First-principles data

compound; symmetry; case; method; remark; result
HfZrTa2Si2; -; (100)-cut slab, ~8 Å thick, outermost Ta replaced by Mo; GGA-PBEsol; -; "mean NN distance 2.668 Å; thickness t measured between outermost atomic centres 5.914 Å; distance from a substituted site to the nearest host atom in the film 2.605 Å"
ScAu5; -; (010)-cut slab, ~8 Å thick, outermost Au replaced by Cu; GGA-PBEsol; -; "mean NN distance 2.550 Å; thickness t measured between outermost atomic centres 5.724 Å; distance from a substituted site to the nearest host atom in the film 2.541 Å"
Cu4Al; -; (110)-cut slab, roughly 12 Å in thickness, a {210} face of the cubic parent, outermost copper substituted with nickel; GGA-PBEsol; -; "mean NN distance 2.454 Å; thickness t measured between outermost atomic centres 10.84 Å; distance from a substituted site to the nearest host atom in the film 2.359 Å"
Cs2AgF4; I4/mmm; (001) surface, 14.4 Å film; r2SCAN meta-GGA; -; "mean NN distance 2.434 Å; extent of the slab's atomic coordinates along the surface normal 11.65 Å; shortest nearest-neighbor distance 2.169 Å"
AlB3N4; R3m; (11-20) surface, 6.7 Å film; HSE06 hybrid DFT; -; "mean NN distance 1.543 Å; extent of the slab's atomic coordinates along the surface normal 6.035 Å; shortest nearest-neighbor distance 1.436 Å"
CoNi2Cu5; R3m; (11-20) surface, 5.0 Å film; r2SCAN meta-GGA; -; "mean NN distance 2.397 Å; extent of the slab's atomic coordinates along the surface normal 3.629 Å; shortest nearest-neighbor distance 2.329 Å"
orthorhombic PbHg4Se5; No. 44; (100)-oriented surface, film 6.6 angstroms in thickness; HSE06 hybrid DFT; -; "mean NN distance 2.652 Å; extent of the slab's atomic coordinates along the surface normal 5.012 Å; shortest nearest-neighbor distance 2.600 Å"
orthorhombic Ti3MoIr2; No. 65; (010)-oriented surface, film 13.1 angstroms in thickness; r2SCAN meta-GGA; -; "mean NN distance 2.630 Å; extent of the slab's atomic coordinates along the surface normal 10.96 Å; shortest nearest-neighbor distance 2.557 Å"
tetragonal PtNi4Cu4; No. 139; (100)-oriented surface, film 15.2 angstroms in thickness; GGA-PBEsol; -; "mean NN distance 2.465 Å; extent of the slab's atomic coordinates along the surface normal 13.76 Å; shortest nearest-neighbor distance 2.434 Å"
monoclinic Sc3PdGe3; No. 12; (100)-oriented surface, film 9.5 angstroms in thickness; r2SCAN meta-GGA; -; "mean NN distance 2.625 Å; extent of the slab's atomic coordinates along the surface normal 9.139 Å; shortest nearest-neighbor distance 2.387 Å"
orthorhombic Ca2Cu3O5; No. 65; (100)-oriented surface, film 7.7 angstroms in thickness; r2SCAN meta-GGA; -; "mean NN distance 1.968 Å; extent of the slab's atomic coordinates along the surface normal 5.967 Å; shortest nearest-neighbor distance 1.854 Å"
rock salt gallium monophosphide; No. 225; (001)-oriented surface, film 5.1 angstroms in thickness; r2SCAN meta-GGA; -; "mean NN distance 2.435 Å; extent of the slab's atomic coordinates along the surface normal 2.869 Å; shortest nearest-neighbor distance 2.435 Å"
orthorhombic La2Sb; No. 62; (001)-oriented surface, film 10.5 angstroms in thickness; r2SCAN meta-GGA; -; "mean NN distance 3.268 Å; extent of the slab's atomic coordinates along the surface normal 9.237 Å; shortest nearest-neighbor distance 3.163 Å"
rhombohedral Sb3Te2; No. 166; (11-20)-oriented surface, film 10.5 angstroms in thickness; r2SCAN meta-GGA; -; "mean NN distance 2.884 Å; extent of the slab's atomic coordinates along the surface normal 8.422 Å; shortest nearest-neighbor distance 2.752 Å"
orthorhombic Y2PdAuAl4; No. 38; (010)-oriented surface, film 8.7 angstroms in thickness; r2SCAN meta-GGA; -; "mean NN distance 2.680 Å; extent of the slab's atomic coordinates along the surface normal 6.736 Å; shortest nearest-neighbor distance 2.562 Å"
orthorhombic Cu2InSn; No. 59; (100)-oriented surface, film 6.1 angstroms in thickness; r2SCAN meta-GGA; -; "mean NN distance 2.558 Å; extent of the slab's atomic coordinates along the surface normal 3.933 Å; shortest nearest-neighbor distance 2.490 Å"
rhombohedral PtFeO2; No. 166; (11-20)-oriented surface, film 5.6 angstroms in thickness; r2SCAN meta-GGA; -; "mean NN distance 1.937 Å; extent of the slab's atomic coordinates along the surface normal 4.450 Å; shortest nearest-neighbor distance 1.879 Å"
orthorhombic Pb3Sn2SeTe4; No. 44; (100)-oriented surface, film 6.7 angstroms in thickness; r2SCAN meta-GGA; -; "mean NN distance 3.051 Å; extent of the slab's atomic coordinates along the surface normal 4.513 Å; shortest nearest-neighbor distance 2.760 Å"
cubic hafnium dodecaboride (HfB12); No. 225; (001)-oriented surface, film 11.0 angstroms in thickness; r2SCAN meta-GGA; -; "mean NN distance 1.743 Å; extent of the slab's atomic coordinates along the surface normal 9.713 Å; shortest nearest-neighbor distance 1.637 Å"
Ni4ZnAl3; P4/mmm; (110) surface, 6.1 Å film; r2SCAN meta-GGA; -; "mean NN distance 2.420 Å; extent of the slab's atomic coordinates along the surface normal 4.226 Å; shortest nearest-neighbor distance 2.348 Å"
rhombohedral ScZr3Ru4; No. 166; (10-10)-oriented surface, film 6.6 angstroms in thickness; r2SCAN meta-GGA; -; "mean NN distance 2.647 Å; extent of the slab's atomic coordinates along the surface normal 5.350 Å; shortest nearest-neighbor distance 2.577 Å"
karelianite (divanadium trioxide); -; (11-20)-oriented surface, film 7.2 angstroms in thickness; r2SCAN meta-GGA; doubtful; "mean NN distance 1.908 Å; extent of the slab's atomic coordinates along the surface normal 6.600 Å; shortest nearest-neighbor distance 1.804 Å"
tetragonal TiAu2Cu; No. 123; (110)-oriented surface, film 8.4 angstroms in thickness; r2SCAN meta-GGA; -; "mean NN distance 2.678 Å; extent of the slab's atomic coordinates along the surface normal 6.451 Å; shortest nearest-neighbor distance 2.642 Å"
monoclinic TiAl6; No. 12; (100)-oriented surface, film 4.7 angstroms in thickness; r2SCAN meta-GGA; -; "mean NN distance 2.719 Å; extent of the slab's atomic coordinates along the surface normal 3.543 Å; shortest nearest-neighbor distance 2.703 Å"